Calculated properties

crystal; system; theory; remark; core-level W 4f7/2 binding energy (from the Fermi level, calibrated to one measured line) [eV]; core-level W 4f7/2 binding-energy shift (relative to the substrate's own line) [eV]
clean W(110) surface; "surface W atom (bonded to 10 W, and to C and Mo of the adsorbate; level with the adsorbate-free surface's top heavy atom; one of 2 alike) beside the adsorbed product of the step Mo(CO)6 → Mo(CO)5* + CO*, surface concentration Γ = 0.88 nm⁻²"; PBEsol ΔSCF on r²SCAN+rVV10 geometries; "its lab check passed, but had no case like this; the product may have lower forms"; 31.34; -0.05